Calculated properties

* gaseous V(NH2)4, name: tetraamidovanadium: ωB97M-V//ωB97X-D3(BJ) V 3d contribution to the hole orbital after ionisation without geometry relaxation 90 %, H 1s contribution to the hole orbital after ionisation without geometry relaxation 7 %, root-mean-square (RMS) radius of the orbital from which the electron is removed in vertical ionization 1.0 angstrom
* Cu (Fm-3m), in biaxial tension in (110), equal strains in the plane, free along its normal: DFT-r2SCAN (remark: past the first instability in r2SCAN) interatomic distance of the Cu-Cu neighbours stretched most by the load at 20% biaxial strain 3.032 angstrom, interatomic distance of the Cu-Cu neighbours stretched most by the load at 22% biaxial strain 3.083 angstrom, interatomic distance of the Cu-Cu neighbours stretched most by the load at 24% biaxial strain 3.133 angstrom, interatomic distance of the Cu-Cu neighbours stretched most by the load at 26% biaxial strain 3.184 angstrom
* amorphous HfO2 with 6.7 OH per nm², C atom (in CHO2; bonded to H and 2 O) of reacted HCOOH (split into CHO2 (on Hf) and H (on O)), coverage 0.84 per nm²: r2SCAN ΔSCF on r2SCAN+rVV10 geometries (remark: not checked against measurements; one small patch, and a learned potential made the glass; other products may be lower) initial-state part of the C 1s shift (relative to C bonded to H and 2 O in gaseous HCOOH) -0.67 eV
* CH3C(C)CC(CH)CH3_ads on ruthenium (10-11): r2SCAN+rVV10//rev-vdW-DF2 (remark: the same calculation in rev-vdW-DF2 missed its lab check) formation energy referenced to gas-phase CH4 and H2 5.35 eV
* Al0.25Ga0.75As grown pseudomorphically on GaAs(001), As atom (bonded to 4 Ga at 2.45 to 2.46 Å; 9.2 Å into the GaAs from the interface) in a stack: PBEsol ΔSCF on HSE06 geometries (remark: atoms' shifts narrowly missed their lab check; one small model of the interface; the alloy is an ordered stand-in) As 3d chemical shift from the average binding energy in the bulk-like region of the GaAs 0.00 eV, initial-state shift ΔEB of the As 3d level relative to its mean in the interior of the GaAs 0.00 eV, final-state part of the As 3d CLS (vs. GaAs interior mean) 0.00 eV
* gas-phase reaction MoO → Mo + O: PBE0-D3(BJ) Mo-O bond length to the leaving ligand in the reactant 1.682 angstrom, total Wiberg-Mayer bond order to the leaving ligand 2.11, relaxed stretching force constant of the bond being broken 762 N/m, Bader charge of the leaving ligand in the reactant -0.84 e, electronic dissociation energy to frozen fragments 489 kJ mol⁻¹
* gas-phase dissociative electron attachment e⁻ + Ru(CO)4(NCMe) → Ru(CO)3(NCMe)⁻ + CO, NCMe: acetonitrile: PBE0-D3(BJ)//ωB97X-D3(BJ) (remark: not checked against measurements) thermodynamic energy threshold E_thr at 0 K 0.46 eV
* bare W(110) surface, reaction CoCp(CO)2 → Co(C5H5)(CO)* + CO* (dissociative adsorption), cell cross-section 1.13 nm² parallel to the surface: r2SCAN+rVV10 ΔE_ZPE of adsorption, prior to reaction -0.06 eV, change in zero-point energy from the separated reactants to the product -0.05 eV
* decomposition of chemisorbed or physisorbed HfHNCl to surface-bound HfNCl and H on Hf/N-terminated HfN(100): RPBE//rev-vdW-DF2 (remark: the program warned about an electronic state) forward activation barrier from the adsorbed reactant 1.12 eV
* MoI2* dissociation to MoI* and I* on the Mo/N termination of β-Mo2N(001): optB88-vdW//rev-vdW-DF2 (remark: this method puts whole depositions too far uphill; the program warned about an electronic state) surface reaction energy ΔE, each adsorbate in its own cell -0.09 eV
* NH adlayer on the Al-terminated Al3Ti(110) surface, 1.4 nm² of surface per periodic cell: rev-vdW-DF2 mean net charge per adsorbate from Bader analysis, coverage 12.9 per nm² -1.59 e
* initially bare rutile SnO2(110), after adsorbing 4.7 HCl per nm², removal of one surface atom as SnCl4(g), 1.29 nm² cell: rev-vdW-DF2//r2SCAN+rVV10 (remark: not checked against measurements; an upper bound; sensitive to the slab's thickness) removal energy at the easiest site found, with any ligands taken from the surface 5.27 eV